Simulation summary

rVV10 gives a Cl-for-S substitution (site 4 of 4) in TaW3S8 [#44] (1 in every 16 substituted) a density of states within about 0.4 eV of the Fermi level of 0.180 states/eV per atom.
r²SCAN gives a neutral interstitial F atom in Lu6RuO12 [#148] (38-site supercell, all Δμ = 0 relative to the elemental phases) (remark: doubtful: a reported test of magnetic order or of stability may not show what is said of it) a formation energy of -1.74 eV.